DFT results

| Compound | Case | Functional | Remark | Increase in IIR per cell, reported as one line of the same peak amplitude [km/mol] |
|---|---|---|---|---|
| Si(001)-(2×1):H surface (termination intact outside the sites involved) | gain peak (mostly the symmetric Ge-H stretch of GeH2 bonded to two Ge) in the infrared difference spectrum (after less before, reacting groups only, field normal to the surface, 20 cm-1 line width) of the step Ge2H6(g) → Ge2H5* + H* (at the two atoms of one dimer (bare Si and bare Ge)), cell covering 2.4 square nanometres | r2SCAN+rVV10 | not checked against measurements; the product may have lower forms | 17 |
| alpha-cristobalite SiO2 (101) surface carrying 4.9 × 10¹⁴ single silanols/cm² | gain peak (mostly the O-H stretch of weakly hydrogen-bonded OH bonded to Si) in the infrared difference spectrum (after less before, reacting groups only, field normal to the surface, 20 cm-1 line width) of the step Ga-O-H* + HfCl4 → Ga-O-HfCl3* + HCl (earlier: GaMe3 binds at O-H and loses Me as CH4, then H2O replaces the grafted group's Me with OH, releasing CH4 (twice)), cell covering 1.6 square nanometres | r2SCAN+rVV10 | not checked against measurements; the product may have lower forms | 20 |